Relaxed structures from a DFT study of NH2NH adsorbed on Ir(111) precovered with 7.8 Cl per nm²

They can include metastable forms and reference structures, such as a clean host or a free molecule. Learned potentials proposed many of the starting structures, and made any amorphous part.

A slab (Cl8H3Ir96N2), relaxed in rev-vdW-DF2 with the first 64 atoms held:
109
Lattice="10.9144 0 0 -5.4572 9.4522 0 0 0 27.5" pbc="T T F"
Ir 1.364 0.788 6
Ir 4.093 0.788 6
Ir 6.822 0.788 6
Ir 9.55 0.788 6
Ir 0 3.151 6
Ir 2.729 3.151 6
Ir 5.457 3.151 6
Ir 8.186 3.151 6
Ir -1.364 5.514 6
Ir 1.364 5.514 6
Ir 4.093 5.514 6
Ir 6.822 5.514 6
Ir -2.729 7.877 6
Ir 0 7.877 6
Ir 2.729 7.877 6
Ir 5.457 7.877 6
Ir 0 0 8.228
Ir 2.729 0 8.228
Ir 5.457 0 8.228
Ir 8.186 0 8.228
Ir -1.364 2.363 8.228
Ir 1.364 2.363 8.228
Ir 4.093 2.363 8.228
Ir 6.822 2.363 8.228
Ir -2.729 4.726 8.228
Ir 0 4.726 8.228
Ir 2.729 4.726 8.228
Ir 5.457 4.726 8.228
Ir -4.093 7.089 8.228
Ir -1.364 7.089 8.228
Ir 1.364 7.089 8.228
Ir 4.093 7.089 8.228
Ir 0 1.575 10.456
Ir 2.729 1.575 10.456
Ir 5.457 1.575 10.456
Ir 8.186 1.575 10.456
Ir -1.364 3.938 10.456
Ir 1.364 3.938 10.456
Ir 4.093 3.938 10.456
Ir 6.822 3.938 10.456
Ir -2.729 6.301 10.456
Ir 0 6.301 10.456
Ir 2.729 6.301 10.456
Ir 5.457 6.301 10.456
Ir -4.093 8.665 10.456
Ir -1.364 8.665 10.456
Ir 1.364 8.665 10.456
Ir 4.093 8.665 10.456
Ir 1.364 0.788 12.684
Ir 4.093 0.788 12.684
Ir 6.822 0.788 12.684
Ir 9.55 0.788 12.684
Ir 0 3.151 12.684
Ir 2.729 3.151 12.684
Ir 5.457 3.151 12.684
Ir 8.186 3.151 12.684
Ir -1.364 5.514 12.684
Ir 1.364 5.514 12.684
Ir 4.093 5.514 12.684
Ir 6.822 5.514 12.684
Ir -2.729 7.877 12.684
Ir 0 7.877 12.684
Ir 2.729 7.877 12.684
Ir 5.457 7.877 12.684
Ir 8.205 0 14.901
Ir 1.368 2.349 14.859
Ir 4.099 2.352 14.945
Ir 6.823 2.379 14.901
Ir 9.548 2.351 14.943
Ir -2.71 4.722 14.885
Ir -0.001 4.709 14.915
Ir 2.721 4.706 14.928
Ir 5.441 4.722 14.888
Ir -4.091 7.103 14.9
Ir 1.365 7.084 14.871
Ir -0.009 9.448 14.898
Ir -1.365 7.078 14.955
Ir 4.093 7.075 14.95
Ir -2.727 9.435 14.952
Ir 5.459 9.445 14.961
Ir 6.823 3.938 17.029
Ir 1.371 8.649 17.015
Ir 2.796 1.532 17.09
Ir 0.019 1.573 17.121
Ir 5.487 1.586 17.084
Ir 8.181 1.588 17.089
Ir 1.369 3.848 17.084
Ir -1.378 3.941 17.136
Ir 4.095 3.942 17.147
Ir -2.695 6.303 17.068
Ir 0.017 6.294 17.088
Ir 2.716 6.293 17.083
Ir 5.431 6.305 17.061
Ir -1.328 8.643 17.146
Ir 4.073 8.666 17.133
Ir -4.102 8.649 17.168
N 0.952 2.565 18.703
Cl 6.817 5.521 18.926
Cl 6.816 1.568 19.117
N 2.16 1.885 19.055
Cl 1.347 6.162 19.108
Cl -1.029 8.638 19.444
Cl 3.676 8.612 19.412
H 0.378 2.925 19.494
Cl -1.46 3.992 19.495
Cl 4.139 4.061 19.51
Cl -4.162 8.54 19.503
H 1.955 0.993 19.564
H 2.814 2.527 19.562

A slab (Cl8H3Ir96N2), relaxed in rev-vdW-DF2 with the first 64 atoms held:
109
Lattice="10.9144 0 0 -5.4572 9.4522 0 0 0 27.5" pbc="T T F"
Ir 1.364 0.788 6
Ir 4.093 0.788 6
Ir 6.822 0.788 6
Ir 9.55 0.788 6
Ir 0 3.151 6
Ir 2.729 3.151 6
Ir 5.457 3.151 6
Ir 8.186 3.151 6
Ir -1.364 5.514 6
Ir 1.364 5.514 6
Ir 4.093 5.514 6
Ir 6.822 5.514 6
Ir -2.729 7.877 6
Ir 0 7.877 6
Ir 2.729 7.877 6
Ir 5.457 7.877 6
Ir 0 0 8.228
Ir 2.729 0 8.228
Ir 5.457 0 8.228
Ir 8.186 0 8.228
Ir -1.364 2.363 8.228
Ir 1.364 2.363 8.228
Ir 4.093 2.363 8.228
Ir 6.822 2.363 8.228
Ir -2.729 4.726 8.228
Ir 0 4.726 8.228
Ir 2.729 4.726 8.228
Ir 5.457 4.726 8.228
Ir -4.093 7.089 8.228
Ir -1.364 7.089 8.228
Ir 1.364 7.089 8.228
Ir 4.093 7.089 8.228
Ir 0 1.575 10.456
Ir 2.729 1.575 10.456
Ir 5.457 1.575 10.456
Ir 8.186 1.575 10.456
Ir -1.364 3.938 10.456
Ir 1.364 3.938 10.456
Ir 4.093 3.938 10.456
Ir 6.822 3.938 10.456
Ir -2.729 6.301 10.456
Ir 0 6.301 10.456
Ir 2.729 6.301 10.456
Ir 5.457 6.301 10.456
Ir -4.093 8.665 10.456
Ir -1.364 8.665 10.456
Ir 1.364 8.665 10.456
Ir 4.093 8.665 10.456
Ir 1.364 0.788 12.684
Ir 4.093 0.788 12.684
Ir 6.822 0.788 12.684
Ir 9.55 0.788 12.684
Ir 0 3.151 12.684
Ir 2.729 3.151 12.684
Ir 5.457 3.151 12.684
Ir 8.186 3.151 12.684
Ir -1.364 5.514 12.684
Ir 1.364 5.514 12.684
Ir 4.093 5.514 12.684
Ir 6.822 5.514 12.684
Ir -2.729 7.877 12.684
Ir 0 7.877 12.684
Ir 2.729 7.877 12.684
Ir 5.457 7.877 12.684
Ir 8.196 0.008 14.886
Ir 4.098 2.345 14.943
Ir 1.371 2.363 14.882
Ir 6.819 2.382 14.896
Ir 9.547 2.357 14.939
Ir -2.713 4.723 14.889
Ir -0.004 4.71 14.911
Ir 2.715 4.702 14.921
Ir 5.444 4.716 14.886
Ir -4.088 7.105 14.894
Ir 1.362 7.086 14.879
Ir 4.094 7.068 14.935
Ir 0.007 9.437 14.941
Ir 5.455 9.449 14.939
Ir -1.363 7.078 14.956
Ir -2.722 9.432 14.953
Ir 6.821 3.941 17.025
Ir 2.739 6.269 17.049
Ir 2.799 1.523 17.09
Ir 0.005 1.558 17.111
Ir 5.485 1.581 17.092
Ir 8.174 1.604 17.082
Ir 1.368 3.837 17.138
Ir -1.385 3.941 17.137
Ir 4.104 3.934 17.146
Ir -2.7 6.313 17.073
Ir -0.002 6.304 17.078
Ir 5.432 6.306 17.056
Ir -4.12 8.649 17.148
Ir 1.402 8.655 17.072
Ir 4.095 8.68 17.087
Ir -1.33 8.639 17.161
N 0.938 2.493 18.707
Cl 6.82 5.564 18.936
Cl 1.299 5.748 19.041
N 2.156 1.83 19.061
Cl 6.746 1.827 19.131
Cl 2.875 8.526 19.144
H 0.367 2.867 19.497
Cl -1.471 3.96 19.499
Cl 4.134 4.043 19.513
Cl -4.466 8.589 19.491
Cl -1.124 8.596 19.472
H 1.953 0.934 19.563
H 2.797 2.478 19.576

A slab (Cl8H3Ir96N2), relaxed in rev-vdW-DF2 with the first 64 atoms held:
109
Lattice="10.9144 0 0 -5.4572 9.4522 0 0 0 27.5" pbc="T T F"
Ir 1.364 0.788 6
Ir 4.093 0.788 6
Ir 6.822 0.788 6
Ir 9.55 0.788 6
Ir 0 3.151 6
Ir 2.729 3.151 6
Ir 5.457 3.151 6
Ir 8.186 3.151 6
Ir -1.364 5.514 6
Ir 1.364 5.514 6
Ir 4.093 5.514 6
Ir 6.822 5.514 6
Ir -2.729 7.877 6
Ir 0 7.877 6
Ir 2.729 7.877 6
Ir 5.457 7.877 6
Ir 0 0 8.228
Ir 2.729 0 8.228
Ir 5.457 0 8.228
Ir 8.186 0 8.228
Ir -1.364 2.363 8.228
Ir 1.364 2.363 8.228
Ir 4.093 2.363 8.228
Ir 6.822 2.363 8.228
Ir -2.729 4.726 8.228
Ir 0 4.726 8.228
Ir 2.729 4.726 8.228
Ir 5.457 4.726 8.228
Ir -4.093 7.089 8.228
Ir -1.364 7.089 8.228
Ir 1.364 7.089 8.228
Ir 4.093 7.089 8.228
Ir 0 1.575 10.456
Ir 2.729 1.575 10.456
Ir 5.457 1.575 10.456
Ir 8.186 1.575 10.456
Ir -1.364 3.938 10.456
Ir 1.364 3.938 10.456
Ir 4.093 3.938 10.456
Ir 6.822 3.938 10.456
Ir -2.729 6.301 10.456
Ir 0 6.301 10.456
Ir 2.729 6.301 10.456
Ir 5.457 6.301 10.456
Ir -4.093 8.665 10.456
Ir -1.364 8.665 10.456
Ir 1.364 8.665 10.456
Ir 4.093 8.665 10.456
Ir 1.364 0.788 12.684
Ir 4.093 0.788 12.684
Ir 6.822 0.788 12.684
Ir 9.55 0.788 12.684
Ir 0 3.151 12.684
Ir 2.729 3.151 12.684
Ir 5.457 3.151 12.684
Ir 8.186 3.151 12.684
Ir -1.364 5.514 12.684
Ir 1.364 5.514 12.684
Ir 4.093 5.514 12.684
Ir 6.822 5.514 12.684
Ir -2.729 7.877 12.684
Ir 0 7.877 12.684
Ir 2.729 7.877 12.684
Ir 5.457 7.877 12.684
Ir 0.007 0.009 14.925
Ir 5.442 0.009 14.924
Ir 8.185 0.004 14.869
Ir -1.361 2.368 14.924
Ir 1.375 2.357 14.851
Ir -2.716 4.719 14.897
Ir -0.003 4.72 14.924
Ir 2.724 4.715 14.925
Ir 5.447 4.715 14.896
Ir -4.088 7.104 14.896
Ir 1.36 7.087 14.869
Ir 4.1 7.085 14.946
Ir 4.106 2.364 14.953
Ir 6.829 2.368 14.954
Ir -1.366 7.08 14.954
Ir -2.723 9.44 14.953
Ir 1.364 8.665 17.017
Ir 2.793 1.538 17.085
Ir 0.063 1.599 17.084
Ir 8.203 1.556 17.088
Ir -1.38 3.947 17.137
Ir 1.375 3.872 17.084
Ir 6.83 3.915 17.069
Ir 4.086 3.967 17.145
Ir -2.705 6.306 17.069
Ir 0.025 6.296 17.088
Ir 2.72 6.317 17.082
Ir 5.433 6.316 17.059
Ir -4.121 8.656 17.145
Ir 4.075 8.664 17.082
Ir 5.492 1.576 17.156
Ir -1.348 8.634 17.156
N 0.977 2.586 18.7
Cl 6.809 5.521 18.937
Cl 8.743 0.307 19.114
N 2.181 1.892 19.056
Cl 1.377 6.452 19.114
Cl 5.744 1.666 19.447
Cl -1.299 8.37 19.447
H 0.39 2.926 19.492
Cl -1.454 3.99 19.492
Cl 3.953 4.29 19.48
Cl -4.467 8.61 19.48
H 1.958 1.006 19.565
H 2.836 2.527 19.565

A slab (Cl8H3Ir96N2), relaxed in rev-vdW-DF2 with the first 64 atoms held:
109
Lattice="10.9144 0 0 -5.4572 9.4522 0 0 0 27.5" pbc="T T F"
Ir 1.364 0.788 6
Ir 4.093 0.788 6
Ir 6.822 0.788 6
Ir 9.55 0.788 6
Ir 0 3.151 6
Ir 2.729 3.151 6
Ir 5.457 3.151 6
Ir 8.186 3.151 6
Ir -1.364 5.514 6
Ir 1.364 5.514 6
Ir 4.093 5.514 6
Ir 6.822 5.514 6
Ir -2.729 7.877 6
Ir 0 7.877 6
Ir 2.729 7.877 6
Ir 5.457 7.877 6
Ir 0 0 8.228
Ir 2.729 0 8.228
Ir 5.457 0 8.228
Ir 8.186 0 8.228
Ir -1.364 2.363 8.228
Ir 1.364 2.363 8.228
Ir 4.093 2.363 8.228
Ir 6.822 2.363 8.228
Ir -2.729 4.726 8.228
Ir 0 4.726 8.228
Ir 2.729 4.726 8.228
Ir 5.457 4.726 8.228
Ir -4.093 7.089 8.228
Ir -1.364 7.089 8.228
Ir 1.364 7.089 8.228
Ir 4.093 7.089 8.228
Ir 0 1.575 10.456
Ir 2.729 1.575 10.456
Ir 5.457 1.575 10.456
Ir 8.186 1.575 10.456
Ir -1.364 3.938 10.456
Ir 1.364 3.938 10.456
Ir 4.093 3.938 10.456
Ir 6.822 3.938 10.456
Ir -2.729 6.301 10.456
Ir 0 6.301 10.456
Ir 2.729 6.301 10.456
Ir 5.457 6.301 10.456
Ir -4.093 8.665 10.456
Ir -1.364 8.665 10.456
Ir 1.364 8.665 10.456
Ir 4.093 8.665 10.456
Ir 1.364 0.788 12.684
Ir 4.093 0.788 12.684
Ir 6.822 0.788 12.684
Ir 9.55 0.788 12.684
Ir 0 3.151 12.684
Ir 2.729 3.151 12.684
Ir 5.457 3.151 12.684
Ir 8.186 3.151 12.684
Ir -1.364 5.514 12.684
Ir 1.364 5.514 12.684
Ir 4.093 5.514 12.684
Ir 6.822 5.514 12.684
Ir -2.729 7.877 12.684
Ir 0 7.877 12.684
Ir 2.729 7.877 12.684
Ir 5.457 7.877 12.684
Ir 2.718 0.002 14.921
Ir 8.197 0.012 14.901
Ir 1.356 2.368 14.852
Ir 4.086 2.37 14.921
Ir -2.717 4.719 14.898
Ir 5.445 4.711 14.89
Ir -4.086 7.106 14.89
Ir 1.359 7.073 14.901
Ir 4.107 7.08 14.898
Ir 0.004 9.45 14.866
Ir 10.904 0.015 14.955
Ir 6.812 2.371 14.961
Ir 9.538 2.372 14.951
Ir -0.014 4.731 14.951
Ir 2.71 4.727 14.955
Ir -1.376 7.093 14.961
Ir 2.734 1.571 17.047
Ir 5.457 6.301 17.022
Ir 1.358 8.667 17.007
Ir 0.015 1.591 17.116
Ir 5.458 1.56 17.096
Ir 1.358 3.916 17.116
Ir 6.806 3.912 17.072
Ir -2.714 6.328 17.072
Ir 2.741 6.295 17.079
Ir -1.352 8.67 17.096
Ir 4.103 8.656 17.079
Ir 8.176 1.552 17.156
Ir 4.09 3.946 17.153
Ir -1.395 3.955 17.158
Ir 0.015 6.321 17.156
Ir -4.102 8.662 17.153
N 0.927 2.614 18.701
Cl 6.806 5.522 18.929
N 2.13 1.919 19.032
Cl 4.85 0.35 19.136
Cl 3.322 7.532 19.093
Cl 8.043 1.311 19.447
Cl 0.155 6.556 19.447
H 1.919 1.026 19.537
H 2.798 2.548 19.535
H 0.353 2.946 19.503
Cl -1.496 4.012 19.485
Cl 4.122 4.067 19.516
Cl -4.196 8.572 19.515

A slab (Cl8H3Ir96N2), relaxed in rev-vdW-DF2 with the first 64 atoms held:
109
Lattice="10.9144 0 0 -5.4572 9.4522 0 0 0 27.5" pbc="T T F"
Ir 1.364 0.788 6
Ir 4.093 0.788 6
Ir 6.822 0.788 6
Ir 9.55 0.788 6
Ir 0 3.151 6
Ir 2.729 3.151 6
Ir 5.457 3.151 6
Ir 8.186 3.151 6
Ir -1.364 5.514 6
Ir 1.364 5.514 6
Ir 4.093 5.514 6
Ir 6.822 5.514 6
Ir -2.729 7.877 6
Ir 0 7.877 6
Ir 2.729 7.877 6
Ir 5.457 7.877 6
Ir 0 0 8.228
Ir 2.729 0 8.228
Ir 5.457 0 8.228
Ir 8.186 0 8.228
Ir -1.364 2.363 8.228
Ir 1.364 2.363 8.228
Ir 4.093 2.363 8.228
Ir 6.822 2.363 8.228
Ir -2.729 4.726 8.228
Ir 0 4.726 8.228
Ir 2.729 4.726 8.228
Ir 5.457 4.726 8.228
Ir -4.093 7.089 8.228
Ir -1.364 7.089 8.228
Ir 1.364 7.089 8.228
Ir 4.093 7.089 8.228
Ir 0 1.575 10.456
Ir 2.729 1.575 10.456
Ir 5.457 1.575 10.456
Ir 8.186 1.575 10.456
Ir -1.364 3.938 10.456
Ir 1.364 3.938 10.456
Ir 4.093 3.938 10.456
Ir 6.822 3.938 10.456
Ir -2.729 6.301 10.456
Ir 0 6.301 10.456
Ir 2.729 6.301 10.456
Ir 5.457 6.301 10.456
Ir -4.093 8.665 10.456
Ir -1.364 8.665 10.456
Ir 1.364 8.665 10.456
Ir 4.093 8.665 10.456
Ir 1.364 0.788 12.684
Ir 4.093 0.788 12.684
Ir 6.822 0.788 12.684
Ir 9.55 0.788 12.684
Ir 0 3.151 12.684
Ir 2.729 3.151 12.684
Ir 5.457 3.151 12.684
Ir 8.186 3.151 12.684
Ir -1.364 5.514 12.684
Ir 1.364 5.514 12.684
Ir 4.093 5.514 12.684
Ir 6.822 5.514 12.684
Ir -2.729 7.877 12.684
Ir 0 7.877 12.684
Ir 2.729 7.877 12.684
Ir 5.457 7.877 12.684
Ir 0.026 0.012 14.893
Ir 6.818 2.338 14.883
Ir -1.357 2.361 14.853
Ir 1.37 2.37 14.929
Ir 4.084 2.352 14.941
Ir -0.015 4.726 14.893
Ir 2.713 4.709 14.88
Ir 5.465 4.72 14.87
Ir 8.182 4.723 14.935
Ir -4.08 7.082 14.941
Ir 1.361 7.086 14.936
Ir 4.097 7.092 14.866
Ir 2.735 9.435 14.929
Ir -1.368 7.094 14.971
Ir -2.713 9.448 14.983
Ir -0.004 9.435 14.982
Ir 0 1.602 17.041
Ir 8.211 1.555 17.032
Ir -1.386 3.914 17.049
Ir 4.069 3.928 17.033
Ir 2.749 6.316 17.03
Ir 5.48 6.274 17.035
Ir 5.475 1.57 17.108
Ir 6.823 3.898 17.072
Ir 0.008 6.288 17.109
Ir -4.097 8.671 17.105
Ir 1.415 8.653 17.147
Ir 4.133 8.68 17.076
Ir 2.716 1.607 17.166
Ir 1.352 3.991 17.15
Ir -2.743 6.264 17.152
Ir -1.357 8.659 17.19
Cl 4.083 5.52 18.974
Cl -1.349 2.432 19.079
Cl 6.084 2.713 19.141
N 1.102 4.562 19.079
N 0.308 5.763 19.128
Cl 5.521 8.636 19.145
Cl 2.54 1.844 19.46
Cl -2.919 5.861 19.458
Cl -1.329 8.625 19.479
Cl 1.853 8.594 19.451
H -0.616 5.647 19.592
H 0.836 6.54 19.577
H 0.669 3.837 19.668

A slab (Cl8Ir96), relaxed in rev-vdW-DF2 with the first 64 atoms held:
104
Lattice="10.9144 0 0 -5.4572 9.4522 0 0 0 27.5" pbc="T T F"
Ir 1.364 0.788 6
Ir 4.093 0.788 6
Ir 6.822 0.788 6
Ir 9.55 0.788 6
Ir 0 3.151 6
Ir 2.729 3.151 6
Ir 5.457 3.151 6
Ir 8.186 3.151 6
Ir -1.364 5.514 6
Ir 1.364 5.514 6
Ir 4.093 5.514 6
Ir 6.822 5.514 6
Ir -2.729 7.877 6
Ir 0 7.877 6
Ir 2.729 7.877 6
Ir 5.457 7.877 6
Ir 0 0 8.228
Ir 2.729 0 8.228
Ir 5.457 0 8.228
Ir 8.186 0 8.228
Ir -1.364 2.363 8.228
Ir 1.364 2.363 8.228
Ir 4.093 2.363 8.228
Ir 6.822 2.363 8.228
Ir -2.729 4.726 8.228
Ir 0 4.726 8.228
Ir 2.729 4.726 8.228
Ir 5.457 4.726 8.228
Ir -4.093 7.089 8.228
Ir -1.364 7.089 8.228
Ir 1.364 7.089 8.228
Ir 4.093 7.089 8.228
Ir 0 1.575 10.456
Ir 2.729 1.575 10.456
Ir 5.457 1.575 10.456
Ir 8.186 1.575 10.456
Ir -1.364 3.938 10.456
Ir 1.364 3.938 10.456
Ir 4.093 3.938 10.456
Ir 6.822 3.938 10.456
Ir -2.729 6.301 10.456
Ir 0 6.301 10.456
Ir 2.729 6.301 10.456
Ir 5.457 6.301 10.456
Ir -4.093 8.665 10.456
Ir -1.364 8.665 10.456
Ir 1.364 8.665 10.456
Ir 4.093 8.665 10.456
Ir 1.364 0.788 12.684
Ir 4.093 0.788 12.684
Ir 6.822 0.788 12.684
Ir 9.55 0.788 12.684
Ir 0 3.151 12.684
Ir 2.729 3.151 12.684
Ir 5.457 3.151 12.684
Ir 8.186 3.151 12.684
Ir -1.364 5.514 12.684
Ir 1.364 5.514 12.684
Ir 4.093 5.514 12.684
Ir 6.822 5.514 12.684
Ir -2.729 7.877 12.684
Ir 0 7.877 12.684
Ir 2.729 7.877 12.684
Ir 5.457 7.877 12.684
Ir 1.371 2.376 14.908
Ir 6.829 2.376 14.908
Ir -2.716 4.715 14.899
Ir -0.006 4.714 14.899
Ir 2.741 4.715 14.899
Ir 5.451 4.714 14.899
Ir -4.086 7.102 14.908
Ir 1.371 7.102 14.908
Ir -2.716 9.441 14.899
Ir -0.006 9.44 14.899
Ir 2.741 9.441 14.898
Ir 5.451 9.44 14.899
Ir 4.097 2.343 14.953
Ir 9.555 2.343 14.953
Ir -1.36 7.069 14.953
Ir 4.097 7.069 14.953
Ir -0.008 1.571 17.076
Ir 2.755 1.571 17.079
Ir 5.449 1.571 17.076
Ir 8.212 1.571 17.079
Ir -1.353 3.91 17.146
Ir 1.373 3.911 17.062
Ir 4.105 3.91 17.146
Ir 6.83 3.91 17.063
Ir -2.702 6.297 17.079
Ir -0.009 6.297 17.076
Ir 2.755 6.298 17.079
Ir 5.449 6.297 17.076
Ir -4.084 8.636 17.062
Ir -1.353 8.636 17.146
Ir 1.373 8.637 17.063
Ir 4.105 8.636 17.146
Cl 1.371 0.819 18.98
Cl 6.828 0.813 18.98
Cl 1.371 5.541 18.98
Cl 6.828 5.542 18.98
Cl -1.357 3.684 19.459
Cl 4.101 3.684 19.459
Cl -1.358 8.41 19.459
Cl 4.101 8.41 19.46
